formula  space group  system  theory  remark  result
Si(SiH3)F2-H + F⁻ (aqueous Si-H cleavage, Si cluster model)  -  extra explicit waters: 3, etchant: 1 M, mechanism: associative, path: alternative to the lowest found  DLPNO-CCSD(T)/CBS//B3LYP-D4 plus ωB97M-V/SMD solvation  this method missed its lab check  overall free-energy barrier ΔG‡ (25 °C, largest climb from the reactants or any earlier minimum) 107.5 kJ/mol
amorphous SiO2 with 4.1 OH/nm²  -  reaction O-H* + MoO2Cl2 → O-MoO2Cl* + HCl at a full inhibitor layer of CF3COOH (bound by CF3COOH + OH* → C2O2F3* + H2O; 3.4 per nm²), less one molecule per cell,, A = 1.45 nm² per cell  optB88-vdW//r2SCAN+rVV10  not checked against measurements; one patch of a glass that a learned potential made; the slab has a lower form  saddle-point energy relative to the isolated reactants 0.30 eV; energy barrier with respect to the adsorbed state 1.09 eV; reaction energy to the adsorbed products, relative to the separated reactants -0.28 eV; net reaction energy with reactants and products at infinite separation 0.11 eV
amorphous In2O3  -  In atom (bonded to 5 O; 2.90 Å from the defect) at an O vacancy holding one H (charge +1; as H on metal; the missing O was bonded to 3 In; nearest metals In at 1.9 Å, In at 2.0 Å, In at 2.9 Å, In at 3.6 Å and In at 3.7 Å)  r2SCAN meta-GGA  such values missed their lab check, which had only other elements; a learned potential made the glass  quadrupole coupling constant C_Q of ¹¹⁵In -261 MHz; asymmetry parameter of the nuclear quadrupole interaction 0.60
gaseous RhMe(CO)  -  name: carbonyl(methyl)rhodium  r2SCAN-D4//ωB97X-D3(BJ)  not checked against measurements  vertical ionisation energy (VIE) 7.91 eV; IE_ad 7.89 eV; electron affinity (vertical) 0.49 eV; electron affinity E(optimized neutral) − E(optimized anion) 1.29 eV; E(neutral) − E(anion) at the anion's equilibrium geometry 2.04 eV
surface reaction SiH3OH_ads → SiH2OH_ads + H_ads on single-crystal Ru(10-11)  -  -  harmonic transition-state theory on optB88-vdW//rev-vdW-DF2  the same calculation in rev-vdW-DF2 missed its lab check on barriers; it probably has a faster way to split; no saddle, as the path falls straight to the products; a reactant or product has no intact minimum; further bonds break past the saddle  log10 of the reverse rate constant in s⁻¹ at 300 °C, per site at unit coverages 6.4
gaseous SnF4(NHMe2)  -  name: (dimethylamine)tetrafluorotin  ωB97X-D3(BJ)  -  ∠(F–Sn–N)_max 179 deg
gas-phase dissociative electron attachment e⁻ + BCl(NEt2) → B(NEt2) + Cl⁻  -  -  PBE0-D3(BJ)//ωB97X-D3(BJ)  not checked against measurements  thermochemical reaction threshold ΔE(0 K) 0.51 eV
gaseous Ge(dmamp)2  -  name: bis(1-dimethylamino-2-methyl-2-propoxo)germanium  ωB97M-V//ωB97X-D3(BJ)  -  proportion of Ge 4p character in the vertically ionised molecular orbital 24 %; proportion of Ge 4s character in the vertically ionised molecular orbital 22 %; proportion of N 2p character in the vertically ionised molecular orbital 19 %; proportion of O 2p character in the vertically ionised molecular orbital 17 %; proportion of C 2p character in the vertically ionised molecular orbital 8 %; proportion of H 1s character in the vertically ionised molecular orbital 5 %
amorphous In-Ga-Zn-O (In:Ga:Zn = 5:1:6)  -  O atom (bonded to 2 In and 2 Zn at 1.98 to 2.17 Å), quenched, defect-free, sample ID 3  r2SCAN meta-GGA  such values missed their lab check; a learned potential made the glass  ¹⁷O C_Q -2.16 MHz; asymmetry parameter of the nuclear quadrupole interaction 0.25
CoAl  Pm-3m  free-standing 1.84 nm thick (100) film, 13 atomic layers, both faces Al-terminated  RPBE on rescaled PBEsol geometries  -  maximum magnetic moment per atomic site 0.62 μB; min. on-site moment μ_min (negative if antiparallel to μ_max) -0.01 μB; net magnetic moment per 13-atom cell (sum of atomic moments) 1.74 μB
a free-standing (111) film of 5 cation layers cut from monoclinic (P21/c) Hf0.5Zr0.5O2  -  Hf and Zr in alternate planes, with 4 × (O replaced by NH) on each face per 49 Å² cell  LDA on r2SCAN+rVV10 geometries  not checked against measurements  surface energy per unit area (mean of both faces, relative to the crystal and free NH3 and H2O at 0 K) 2.89 J/m2; relative energy (references: monoclinic P21/c bulk, free NH3 and free H2O, 0 K) 884.8 meV per cation; reaction energy relative to the bare film per O replaced by NH, with NH3 consumed and H2O released (negative if favorable) 1.005 eV
iPrOH adsorbed on amorphous Al2O3 with 7.2 OH per nm²  -  molecular adsorption, coverage 0.90 nm⁻²  r2SCAN+rVV10  one small patch, and a learned potential made the glass; the surface is metastable, as it has a lower form  adsorbate net charge from Bader analysis 0.00 e; adsorbate-induced shift of the vacuum level -0.76 eV
β-phase Si3N4(0001) covered by 6.0 OH and 6.0 NH per nm²  -  HfI4 adsorbed, 1.50 nm² supercell, gas pressure 10 Pa  transition-state theory on ωB97M-V//r2SCAN+rVV10  not checked against measurements; includes a surface proton's move; the slab has a lower form  log₁₀ of the equilibrium fractional surface coverage of the undissociated molecule at 250 °C, reactions excluded 0.0
tetragonal tungsten disilicide  No. 139  Co-for-W substitution  r2SCAN meta-GGA  not checked against measurements; may not be converged with the cell's size; the lone guest isn't fully relaxed  heat of solution of cobalt (references: bulk Co and bulk W) 1.70 eV
S occupying a Ni site at the coincidence-site-lattice Σ9 (221)[1-10] symmetric tilt boundary in CsCl-type NiAl  -  on the Ni site under the strongest compression, 1 solute/0.74 nm²  r2SCAN meta-GGA  not checked against measurements  solute binding energy relative to a substitutional site in bulk NiAl, negative if bound -1.13 eV
F⁺ fragment ion production via e⁻ + HfFCl → HfCl + F⁺ + 2e⁻ in the gas phase  -  -  B2GP-PLYP-D3(BJ)//ωB97X-D3(BJ)  not checked against measurements; spin-contaminated  thermochemical reaction threshold ΔE(0 K) 24.22 eV
low-density amorphous structure of InGaZnO4 at 5.24 grams per cubic centimetre  -  O atom (neighbours Ga at 1.85 Å (which has 3 O), In at 2.05 Å (5 O), In at 2.15 Å (5 O); 2.79 Å from the defect) at an O vacancy (charge +1; the missing O was bonded to 1 Ga and 3 Zn; nearest metals Ga at 1.8 Å, Zn at 2.5 Å, Zn at 2.5 Å, Zn at 2.7 Å and Zn at 3.7 Å)  LAK on r2SCAN geometries  not checked against measurements; a learned potential made the glass; this form is never the stable one in HSE06  A_iso(¹⁷O) -69.4 MHz; smallest-magnitude principal value of the ¹⁷O hyperfine tensor -56.2 MHz; oxygen-17 principal hyperfine parameter A of intermediate magnitude -56.6 MHz; ¹⁷O hyperfine principal value (largest in magnitude) -95.5 MHz
the gas-phase dissociative electron attachment e⁻ + IrOCl4 → IrCl4 + O⁻  -  -  r2SCAN-D4//ωB97X-D3(BJ)  not checked against measurements  thermochemical reaction threshold ΔE(0 K) 1.82 eV
Al(CH3)3F on the (110) surface of tungsten  -  -  rev-vdW-DF2  this method missed its lab check; a pose with a barely broken bond is lower; some starts fell apart, so it may be short-lived  formation energy w.r.t. Al(s) + CH4(g) + HF(g) + H2(g) -0.89 eV
bare Co(0001) surface  -  ordered monolayer of the alkyne C10H18 (R-C≡CH → RCC* + ½ H2, R = octyl), Γ = 4.76 molecules nm⁻², 1/cell  rev-vdW-DF2  this kind of calculation missed its lab check; such tilts were far too large  chain tilt angle from the surface normal 37 deg
I⁺ fragment ion production via e⁻ + LuI2 → LuI + I⁺ + 2e⁻ in the gas phase  -  -  ωB97M-V//ωB97X-D3(BJ)  not checked against measurements; includes a large, rough spin-orbit shift  thermochemical reaction threshold ΔE(0 K) 13.23 eV
gas-phase dissociative electron attachment e⁻ + Ir(hfac)(CO)2 → Ir(CO)2⁻ + hfac  -  hfac: hexafluoroacetylacetonato  B2GP-PLYP-D3(BJ)//ωB97X-D3(BJ)  not checked against measurements  thermochemical reaction threshold ΔE(0 K) 2.62 eV
vacancy-compensated Ga-doped Pca2₁ ZrO2, Ga on 12.5% of cation sites and vacancies on 3.12% of O sites  -  (111) film with ε_xx = ε_yy = +2% in the film plane, one quasirandom Zr28Ga4O62 supercell, monodomain, index 1 for the long axis, index 3 for the polarization direction relative to fluorite  r2SCAN+rVV10  not checked against measurements; the polar phase is strongly distorted  elastic modulus C44 58 GPa; elastic modulus C55 37 GPa; elastic modulus C66 54 GPa
cubic molybdenum  No. 229  constant hydrostatic P = 4 GPa, tension ∥ [111], other σ_ij relaxed, σ and ε referenced to the state under P alone  r2SCAN meta-GGA  -  interatomic distance for the most elongated Mo–Mo neighbor pair under 12.5% tensile strain 3.056 Å; interatomic distance for the most elongated Mo–Mo neighbor pair under 15% tensile strain 3.124 Å; interatomic distance for the most elongated Mo–Mo neighbor pair under 17.5% tensile strain 3.191 Å; interatomic distance for the most elongated Mo–Mo neighbor pair under 20% tensile strain 3.259 Å; interatomic distance for the most elongated Mo–Mo neighbor pair under 22.5% tensile strain 3.327 Å; interatomic distance for the most elongated Mo–Mo neighbor pair under 25% tensile strain 3.395 Å